Computed values

LDA gives Li2CaZrAs4 (P4mm) (+1.5% biaxial strain in the (110) plane) a density of states within about 0.2 eV of the Fermi level of 0.337 states/eV per atom.
GGA-PBEsol predicts that CrFe4Rh (#216) (+0.75% biaxial strain in the (001) plane) (remark: doubtful) has a density of states within about 0.2 eV of the Fermi level of 0.836 states/eV per atom, a spin polarisation near the Fermi level of 17.21 %, a largest spin moment on one atom of 2.242 μB, a magnetocrystalline anisotropy (positive for an easy axis) of -0.010 meV/atom, a magnetocrystalline anisotropy per volume (positive for an easy axis) of -0.138 MJ/m³ and an orbital moment of the most magnetic element of 0.009 μB.
BLYP gives HfCuIn (#189) a density of states within about 0.2 eV of the Fermi level of 0.415 states/eV per atom.
GGA-PBEsol gives IrMoO5 (#38) (at 4 GPa) a density of states within about 0.2 eV of the Fermi level of 0.256 states/eV per atom.
revTPSS gives eta-AuSn4 (#68) (+3.6% uniaxial strain along [100]) a density of states within about 0.2 eV of the Fermi level of 0.482 states/eV per atom.
BLYP predicts that In2B2NAs3 (Amm2) (at 9 GPa) has a density of states within about 0.2 eV of the Fermi level of 0.399 states/eV per atom.
optB88-vdW predicts that Ca2Au2Ga3Al (#8) (+1.2% uniaxial strain along [100]) has a density of states within about 0.2 eV of the Fermi level of 0.301 states/eV per atom.
optB88-vdW gives Cu3Bi (#194) a density of states within about 0.2 eV of the Fermi level of 0.304 states/eV per atom.
LDA predicts that Hf2ZrTiN4 (#12) has a density of states within about 0.2 eV of the Fermi level of 0.366 states/eV per atom.
LDA (VWN) predicts that MoTaS4 (P-6m2) has a density of states within about 0.2 eV of the Fermi level of 0.409 states/eV per atom.
GW (G0W0 from PBEsol) gives CuAu-type NbIr a density of states within about 0.2 eV of the Fermi level of 0.787 states/eV per atom and a mean Fermi velocity of 6.372 10⁵ m/s.
mBEEF gives CaAuAs (P-62m) (remark: doubtful) a density of states within about 0.2 eV of the Fermi level of 0.115 states/eV per atom.
r²SCAN predicts that Hf4ScGaN2 (#187) (+2% uniaxial strain along [1-100], other dimensions held) has a density of states within about 0.2 eV of the Fermi level of 0.478 states/eV per atom, an energy relative to the unstrained cell of 5.411 meV/atom and a uniaxial stress, positive in tension of 5.284 GPa.
GGA-PBEsol predicts that Pt2Ni2CuRu3 (#107) has a density of states within about 0.2 eV of the Fermi level of 1.456 states/eV per atom.
vdW-DF2 predicts that Nb2Pt (#129) has a density of states within about 0.2 eV of the Fermi level of 0.849 states/eV per atom.
SOGGA predicts that GeSSe (#3) has a density of states within about 0.2 eV of the Fermi level of 0.067 states/eV per atom.
HSE06 predicts that NbMoAl6 (P4/mmm) (-3% uniaxial strain along [001]) has a density of states within about 0.2 eV of the Fermi level of 0.312 states/eV per atom, an energy relative to the unstrained cell of 12.54 meV/atom and a uniaxial stress, positive in tension of -8.462 GPa.
OFR2 predicts that WIrNi4 (#216) (-1.5% biaxial strain in the (001) plane) has a density of states within about 0.2 eV of the Fermi level of 1.038 states/eV per atom.
MS-B86bl gives rock-salt cadmium telluride (+1.5% biaxial strain in the (110) plane, other dimensions held) a density of states within about 0.2 eV of the Fermi level of 0.478 states/eV per atom, a mean Fermi velocity of 5.366 10⁵ m/s, an energy relative to the unstrained cell of 3.476 meV/atom and a mean in-plane stress, positive in tension of 1.546 GPa.
BEEF-vdW predicts that Sn (C2/m) has a density of states within about 0.2 eV of the Fermi level of 0.070 states/eV per atom.
HISS+SOC predicts that ScZr2Cu3Al3 (#38) has a density of states within about 0.2 eV of the Fermi level of 0.372 states/eV per atom.
GGA-PBEsol gives Ti2HfVN4 (#160) (-1.5% biaxial strain in the (0001) plane) a density of states within about 0.2 eV of the Fermi level of 0.479 states/eV per atom, an energy relative to the unstrained cell of 7.357 meV/atom and a mean in-plane stress, positive in tension of -8.107 GPa.
r²SCAN gives Os3Al (#225) a density of states within about 0.2 eV of the Fermi level of 0.978 states/eV per atom and a mean Fermi velocity of 2.726 10⁵ m/s.
GGA-PBEsol predicts that BaMgAgGa (R3m) (at 6 GPa) has a density of states within about 0.2 eV of the Fermi level of 0.570 states/eV per atom and a mean Fermi velocity of 3.342 10⁵ m/s.